Simulation summary

1. LuFeGaO4 (R3m), neutral Ga-on-Lu antisite, 28-atom cell, from the pure elements: PBEsol (remark: doubtful: it includes the strain energy of another functional's geometry) energy of formation 5.01 eV
2. CsOs2O6 (Fd-3m), V_Os^0, relative to the pure elements, supercell of 36 atoms: rev-vdW-DF2 (remark: doubtful: it includes the strain energy of another functional's geometry) energy of formation 3.67 eV
3. ordered W0.75Mo0.25S0.5Se1.5 (P3m1), S_Se^0 (site 3 of 6), relative to the pure elements, supercell of 36 atoms: optB88-vdW (remark: doubtful: it includes the strain energy of another functional's geometry) energy of formation -0.84 eV
4. CsInO2 (P6_3/mmc), In_i^0, relative to the pure elements, supercell of 32 atoms: PBEsol energy of formation 6.25 eV
5. W3S4Se2 (P3m1), neutral Se-on-S antisite (site 4 of 4), 36-atom cell, from the pure elements: PBE+D3(BJ) energy of formation 0.58 eV
6. CoPt2NiSi4 (Pm), V_Si^0 (site 2 of 4), relative to the pure elements, supercell of 32 atoms: PBEsol energy of formation 2.75 eV
7. ordered Si0.5Ge0.5 (Pmma), Ge_Si^0, supercell size: 32 atoms, chemical potential limit: Ge-rich: SevenNet-l3i5 (machine-learned potential) energy of formation 0.01 eV
8. low cristobalite (SiO2), V_Si^0, supercell size: 24 atoms, chemical potential limit: O-rich: revPBE (remark: doubtful: it includes the strain energy of another functional's geometry) energy of formation 7.28 eV
9. ordered Ga0.5Al0.5As0.75Sb0.25 (R3m), V_Ga^0 (next to 4 As), relative to the pure elements, supercell of 32 atoms: WC (remark: doubtful: it includes the strain energy of another functional's geometry) energy of formation 2.77 eV
10. Mg2Mo3O8 (P63mc), neutral O vacancy (next to 2 Mg and 2 Mo), 26-atom cell, from the pure elements: WC (remark: doubtful: it includes the strain energy of another functional's geometry) energy of formation 5.56 eV
11. β-ZrNCl, V_Cl^0, relative to the pure elements, supercell of 24 atoms: LDA (remark: doubtful: it includes the strain energy of another functional's geometry) energy of formation 3.84 eV
12. Co2Al5 (P6_3/mmc), Al_Co^0 (6-fold site), supercell size: 28 atoms, chemical potential limit: Co-rich: PBEsol energy of formation 4.51 eV
13. ordered In0.25Ga0.25Al0.5Sb (P3m1), In_Ga^0, relative to the pure elements, supercell of 32 atoms: PBE energy of formation 0.11 eV
14. ZrSSe (P63mc), neutral Zr interstitial, 24-atom cell, from the pure elements: r2SCAN+rVV10 (remark: doubtful: it includes the strain energy of another functional's geometry) energy of formation -3.89 eV
15. W3VS8 (Pmm2), neutral vanadium-on-tungsten antisite defect (site 2 of 3), relative to the pure elements, supercell of 24 atoms: PET-MAD-S 1.6 (machine-learned potential) (remark: doubtful: it includes the strain energy of another functional's geometry) energy of formation -0.46 eV
16. anatase (TiO2), V_Ti^0, supercell size: 30 atoms, chemical potential limit: O-rich: PBEsol energy of formation 6.38 eV